* alpha-Al2O3 (R-3c), Hf on Al's site next to a vacancy of O, charge -2, spin 1/2, about C1 symmetry, nucleus: Al with 3 O at 1.92 to 2.08 Å, 2.63 Å from the atom with the most spin: HSE06 hybrid DFT (remark: the isotropic part lacks core polarization) isotropic hyperfine parameter a for ²⁷Al 285 MHz, ²⁷Al dipolar hyperfine coupling b (A$_∥$ = a$_{iso}$ + 2b) 16.3 MHz
* AlN, nearest-neighbor Sc$_{Al}$–Zr$_{Al}$ pair, charge 0, spin 1/2, about C1 symmetry, nucleus: Al with 4 N at 1.84 to 1.91 Å, 5.35 Å from the atom with the most spin: r2SCAN on HSE06 geometries (remark: the isotropic part lacks core polarization) isotropic hyperfine parameter a for ²⁷Al 15.8 MHz, ²⁷Al dipolar hyperfine coupling b (A$_∥$ = a$_{iso}$ + 2b) 0.76 MHz